{"formula": "cubic Cu", "sg": "Fm-3m", "case": "(100) cleavage with Se replacing Cu atoms at the fracture plane, Γ_Se = 3.92 nm⁻² (1 per 4 primitive 2D cells), cell charge q = 0, cleaved between atomic planes spaced by 1.79 Å", "xc": "RPBE on rescaled r2SCAN geometries", "remark": "not checked against measurements", "change in work of separation per Se solute atom vs. the undoped crystal, without surface relaxation [eV]": -1.27, "critical stress σc for rigid cleavage, estimated at the r²SCAN peak-stress opening [GPa]": 13.1, "estimated change in peak cohesive stress (σ_max − σ_max,pure)/σ_max,pure at the r2SCAN peak-traction opening [%]": -28.3}